DFT results

Compound & Space group & Case & Theory & Mean distance from C to 2 O neighbours (for the defect's C) [Å] \\
\hline
monoclinic HfO2 & P21/c & C on O's site next to La on Hf's site, charge +3, at a 3-fold site of O, C1 symmetry & RPBE at r²SCAN's lattice & 1.321 \\